Computed values

We ran rev-vdW-DF2 on ReMoTiS$_{6}$ in No. 8 and found that its density of electronic states g(E) within roughly 0.2 eV on either side of the Fermi level is 0.206 states/eV per atom.

When Ga$_{2}$Cu$_{3}$Pt$_{3}$ in No. 47 is calculated with r²SCAN, the density of electronic states g(E) within roughly 0.2 eV on either side of the Fermi level is 0.240 states/eV per atom, the G$_{H}$ is 69.47 GPa, the Hill-averaged Young's modulus is 186.2 GPa, the Poisson's ratio (Voigt–Reuss–Hill average) is 0.340, the polycrystalline longitudinal elastic wave velocity v$_{l}$ is 4.531 km s⁻¹ and the aggregate shear-wave velocity V$_{S}$ is 2.230 km s⁻¹.

When CrV$_{4}$S$_{4}$ in No. 87 is calculated with optPBE-vdW, the density of electronic states g(E) within roughly 0.2 eV on either side of the Fermi level is 0.711 states/eV per atom.

We ran r²SCAN on Ca2PbBiO6 in R3 (-1% biaxial strain in the (10-10) plane) and found that its density of electronic states g(E) within roughly 0.2 eV on either side of the Fermi level is 0.188 states/eV per atom, its energy relative to the unstrained structure is 1.811 meV/atom and its mean in-plane stress σ$_{∥}$ (positive = tensile) is -1.752 GPa.

When Zr2Co2Li in Immm (-2% uniaxial strain along [010]) is calculated with MS2 (remark: doubtful: the average over energy may be far from the value at the Fermi level itself, and can even change the other way), the density of electronic states g(E) within roughly 0.2 eV on either side of the Fermi level is 0.787 states/eV per atom.

We ran HSE on Sn$_{3}$AgNi$_{4}$Ca$_{2}$ in No. 115 and found that its density of electronic states g(E) within roughly 0.2 eV on either side of the Fermi level is 0.436 states/eV per atom.

We ran r²SCAN on SnGa$_{2}$Fe$_{5}$ in No. 139 and found that its density of electronic states g(E) within roughly 0.2 eV on either side of the Fermi level is 0.661 states/eV per atom, its spin polarization P close to the Fermi level is -50.13 % and its maximum site-projected spin moment is 2.785 μ_B.

We ran HSE on AuNi$_{4}$Ti in No. 216 (under 10 GPa) and found that its density of electronic states g(E) within roughly 0.2 eV on either side of the Fermi level is 0.361 states/eV per atom.

We ran r2SCAN+rVV10 on CoNbSe$_{2}$ in No. 115 and found that its density of electronic states g(E) within roughly 0.2 eV on either side of the Fermi level is 0.517 states/eV per atom, its mean Fermi speed is 2.430 10⁵ m/s, its spin polarization P close to the Fermi level is 33.61 %, its maximum site-projected spin moment is 1.354 μ_B and its atomic orbital magnetic moment (most magnetic element) is 0.044 μ_B.

We ran GGA-PBEsol on Au$_{4}$Zr in No. 87 (under biaxial strain of +1% in the (001) plane) and found that its density of electronic states g(E) within roughly 0.2 eV on either side of the Fermi level is 0.373 states/eV per atom, its energy relative to the unstrained structure is 1.111 meV/atom and its mean in-plane stress σ$_{∥}$ (positive = tensile) is 1.000 GPa.

We ran AM05 on Ga$_{7}$Pd$_{2}$Sc in No. 139 and found that its density of electronic states g(E) within roughly 0.2 eV on either side of the Fermi level is 0.276 states/eV per atom.

We ran HSE12s+SOC on AlCd$_{4}$Hf$_{5}$ in No. 123 and found that its density of electronic states g(E) within roughly 0.2 eV on either side of the Fermi level is 0.755 states/eV per atom.